CaPt2Ge2 (space group C2/m) by r²SCAN -> ratio of absorption cross-section to particle volume for a small sphere suspended in water at wavelengths of 400 to 700 nm 19 μm²/μm³, ratio of absorption cross-section to particle volume for a small sphere suspended in water at wavelengths of 700 to 1350 nm 7.1 μm²/μm³
CaYPt10 (space group Pmmm) by r²SCAN -> ratio of absorption cross-section to particle volume for a small sphere suspended in water at wavelengths of 400 to 700 nm 16 μm²/μm³, ratio of absorption cross-section to particle volume for a small sphere suspended in water at wavelengths of 700 to 1350 nm 3.8 μm²/μm³
Zr4Rh (space group Cc) by r²SCAN -> ratio of absorption cross-section to particle volume for a small sphere suspended in water at wavelengths of 400 to 700 nm 14 μm²/μm³, ratio of absorption cross-section to particle volume for a small sphere suspended in water at wavelengths of 700 to 1350 nm 3.7 μm²/μm³
Y3Ag3Ga8 (space group Immm) by r²SCAN -> ratio of absorption cross-section to particle volume for a small sphere suspended in water at wavelengths of 400 to 700 nm 10 μm²/μm³, ratio of absorption cross-section to particle volume for a small sphere suspended in water at wavelengths of 700 to 1350 nm 3.6 μm²/μm³
LiCeGe2 (space group Pnma) by r²SCAN -> ratio of absorption cross-section to particle volume for a small sphere suspended in water at wavelengths of 400 to 700 nm 11 μm²/μm³, ratio of absorption cross-section to particle volume for a small sphere suspended in water at wavelengths of 700 to 1350 nm 4.8 μm²/μm³
Ca2Sc4P3O2 (space group I4/mmm) by r²SCAN -> ratio of absorption cross-section to particle volume for a small sphere suspended in water at wavelengths of 400 to 700 nm 11 μm²/μm³, ratio of absorption cross-section to particle volume for a small sphere suspended in water at wavelengths of 700 to 1350 nm 12 μm²/μm³
YSc2Mg8 (space group C2/m) by r²SCAN -> ratio of absorption cross-section to particle volume for a small sphere suspended in water at wavelengths of 400 to 700 nm 20 μm²/μm³, ratio of absorption cross-section to particle volume for a small sphere suspended in water at wavelengths of 700 to 1350 nm 4.3 μm²/μm³
PtAg2Au6 (space group C2/m) by r²SCAN -> ratio of absorption cross-section to particle volume for a small sphere suspended in water at wavelengths of 400 to 700 nm 27 μm²/μm³, ratio of absorption cross-section to particle volume for a small sphere suspended in water at wavelengths of 700 to 1350 nm 3.3 μm²/μm³